## rhombohedral Al<sub>4</sub>HfZrC<sub>5</sub> [R3m, #160], biaxially strained by +0.75% in the (0001) plane
r²SCAN results
unit-cell parameter a: 3.353 angstrom
lattice parameter c: 40.77 angstrom
ρ: 5.495 g/cm^3
mean nearest-neighbour distance: 2.089 angstrom
smallest first-neighbour distance of hafnium: 2.339 angstrom
first-shell Hf bond distance (max.): 2.367 angstrom

## SrAl2ZrO6 [P4/mmm], at 6 GPa
PBEsol results
unit-cell parameter a: 3.647 angstrom
lattice parameter c: 7.308 angstrom
ρ: 5.618 g/cm^3
mean nearest-neighbour distance: 1.962 angstrom
smallest first-neighbour distance of aluminum: 1.810 angstrom
first-shell Al bond distance (max.): 1.844 angstrom

## Pb₇Co₂Er [I4/mmm]
PBE results
unit-cell parameter a: 4.726 angstrom
lattice parameter c: 22.95 angstrom

## trigonal WMo<sub>3</sub>S<sub>6</sub>Se<sub>2</sub> [P3m1, #156]
PBE+D3(BJ) results
unit-cell parameter a: 3.179 angstrom
lattice parameter c: 24.49 angstrom
ρ: 6.366 g/cm^3
mean nearest-neighbour distance: 2.423 angstrom
smallest first-neighbour distance of sulfur: 2.398 angstrom
first-shell S bond distance (max.): 2.413 angstrom

## monoclinic VWSi<sub>4</sub> [C2/m, #12], uniaxial strain ∥ [010]: +1%
r²SCAN results
unit-cell parameter a: 8.382 angstrom
lattice parameter b: 3.208 angstrom
lattice parameter c: 6.292 angstrom
ρ: 7.351 g/cm^3
mean nearest-neighbour distance: 2.564 angstrom
smallest first-neighbour distance of tungsten: 2.608 angstrom

## monoclinic AgGaSeTe [Cc, #9], biaxially strained by +1.2% in the (001) plane
PBEsol results
unit-cell parameter a: 8.720 angstrom
lattice parameter b: 8.720 angstrom
lattice parameter c: 7.098 angstrom
ρ: 5.878 g/cm^3
mean nearest-neighbour distance: 2.533 angstrom
smallest first-neighbour distance of selenium: 2.445 angstrom

## K2NiF4-type Ba<sub>2</sub>SnO<sub>4</sub>, biaxially strained by -2.4% in the (001) plane
PBE results
unit-cell parameter a: 4.109 angstrom
lattice parameter c: 13.64 angstrom
ρ: 6.594 g/cm^3
mean nearest-neighbour distance: 2.257 angstrom
smallest first-neighbour distance of tin: 2.054 angstrom
first-shell Sn bond distance (max.): 2.114 angstrom
measured: Ba2SnO4 (I4/mmm): density = 6.4 g/cm³ (nanostructure, experimental, nanocrystalline powder, hydrostatic in toluene); unstrained Ba2SnO4 (K2MgF4 type, I4/mmm): a = 4.14, c = 13.295 Å

## orthorhombic Eu<sub>2</sub>RhHg<sub>2</sub>Ge<sub>5</sub> [Ibam, #72]
PBE+U results
unit-cell parameter a: 10.92 angstrom
lattice parameter b: 12.81 angstrom
lattice parameter c: 6.516 angstrom